Computed values

Crystal  Space group  Case  Theory  Remark  Result
gaseous Ag(Me-amd)  -  name: (N,N'-dimethylacetamidinato)silver  G0W0@ωB97X-D3(BJ)//ωB97X-D3(BJ)  not checked against measurements  binding energy of occupied level 13 (counted from the highest, with levels of like energy grouped) 15.4 eV; binding energy of occupied level 14 (counted from the highest, with levels of like energy grouped) 15.6 eV; binding energy of occupied level 15 (counted from the highest, with levels of like energy grouped) 16.4 eV; binding energy of occupied level 16 (counted from the highest, with levels of like energy grouped) 20.5 eV; binding energy of occupied level 17 (counted from the highest, with levels of like energy grouped) 22.2 eV; binding energy of occupied level 18 (counted from the highest, with levels of like energy grouped) 23.0 eV
substitutional Si on the C site near the Al2O3/4H-SiC(0001) interface  -  0.5 Å into the 4H-SiC from interface 2, the C face, (000-1), of 4H-SiC against Al2O3, at a site bonded to 1 O + 3 Si, Fermi level at the VBM of 4H-SiC, against Si and graphite  r2SCAN  one site in one model; not converged with the cell's size; not checked against measurements  formation energy (charge +1) 0.61 eV
polar orthorhombic (Pca21) HfO2 with Ho on 6.25% of the cation sites and compensating vacancies on 1.56% of the O sites  -  no applied stress, Hf30Ho2O63 quasirandom supercell (one configuration), homogeneous reversal via polar-spacer layer interchange  r2SCAN  the same calculation in r2SCAN+rVV10 missed its lab check; another path to the same state is lower; real films switch at far lower fields  intrinsic coercive field from the path's steepest slope (forward) 13.9 MV/cm; intrinsic coercive field from the path's steepest slope (backward) 11.7 MV/cm
the reaction O2* → 2 O* on Rh(111) precovered with 3.0 PF3 per nm²  -  1.01 nm² cell  harmonic transition-state theory on RPBE//rev-vdW-DF2  -  log10 of the forward rate constant in s⁻¹ (200 °C) 12.2; log10 of the forward rate constant in s⁻¹ (300 °C) 12.4; log10 of the forward rate constant in s⁻¹ (400 °C) 12.5; log10 of the backward rate constant in s⁻¹ (300 °C, per site at unit coverages) -9.1
aluminum- and hydrogen-doped tetragonal Hf0.5Zr0.5O2 (space group P42/nmc) with Al on 3.12% of the cation sites and H on 1.56% of the anion sites  -  relaxed lattice parameters and positions (zero stress), one Zr16Hf15AlO63H SQS, no configurational averaging  PBEsol  the same calculation in r2SCAN+rVV10 missed its lab check; the cell is held, and may deform if free; functionals disagree widely  mean static permittivity (at fixed strain) 54.5; lowest principal static permittivity (at fixed strain) 19.5; middle principal static permittivity (at fixed strain) 68.6; highest principal static permittivity (at fixed strain) 75.3
gas-phase dissociative ionization e⁻ + MoCpMe2 → MoCpMe + CH3⁺ + 2 e⁻  -  -  CCSD(T)//ωB97X-D3(BJ)  not checked against measurements; a ground state's spin is unsure  thermochemical threshold energy at 0 K 12.10 eV
clean TiN(100) surface  -  ordered monolayer of the carboxylic acid C13H23F3O2 (R-COOH → RCOO* + ½ H2, R = 12,12,12-trifluorododecyl), coverage 3.2 molecules nm⁻², 2 per surface cell  r²SCAN+rVV10 on rev-vdW-DF2 geometries  not checked against measurements  reaction energy per molecule (from the uncoated surface and the gas, negative if favourable) -3.43 eV; work function of the uncoated surface 2.79 eV
splitting of Al(CH3)3* into Al(CH3)2* and CH3* on the aluminum-terminated (110) face of Al3Ti already carrying 15.0 adsorbed fluorine atoms per square nanometer  -  cell cross-section 1.4 nm^2  r²SCAN+rVV10//rev-vdW-DF2  this method puts whole depositions too far uphill; the surface itself rearranges; the layer rearranges into a lower form than its reference; the layer has a lower arrangement that the search missed; may include a further rebuilding of the surface  reaction energy (each species adsorbed separately) -1.64 eV
HfSiO4  I41/amd  Ti on Hf's site, charge -2, spin 1, about Cs symmetry, nucleus: Si with 4 O at 1.60 to 1.63 Å, 3.53 Å from the atom with the most spin  r²SCAN on HSE06 geometries  the isotropic part lacks core polarization  isotropic ²⁹Si hyperfine coupling a -4.29 MHz; axial ²⁹Si hyperfine coupling b (A∥ = a + 2b) 0.40 MHz
VN  P-6m2  Be migration by the vacancy mechanism, on N's site, paired with a vacancy of N  RPBE on r²SCAN geometries  not checked against measurements; a structure wasn't relaxed in its final electronic state; activation energies built on it missed their lab check  migration barrier (within the (001) plane) 2.92 eV; upper bound on the migration barrier (in all three dimensions) 3.58 eV; top of the highest hop in which the guest moves (above the lowest guest-vacancy pair) 1.98 eV
2H-AlN  -  Sb_N defect, charge +1, spin 1/2, about C3v symmetry, nucleus: Al with 4 N at 1.87 to 2.12 Å, 1 Sb at 2.55 Å and 3 Al at 2.61 Å, 2.55 Å from the atom with the most spin  r²SCAN on HSE06 geometries  -  quadrupole coupling eQVzz/h of ²⁷Al 12.5 MHz; net spin on the atom (in its Voronoi cell) 0.083 electrons
reaction AlH3(N(CH3)3)* → AlH2(N(CH3)3)* + H* on Al/Co-terminated CoAl(110) precovered with 6.6 Cl per nm²  -  cell cross-section 0.91 nm^2  rev-vdW-DF2  the layer rearranges into a higher form than its reference, and a lower one may exist  Al-H distance in the transition state (breaking bond) 2.28 Å; magnitude of the transition state's imaginary frequency (rigid slab) 638 cm-1; net Bader charge on the adsorbate in the transition state 0.55 e; zero-point correction to the forward barrier -0.08 eV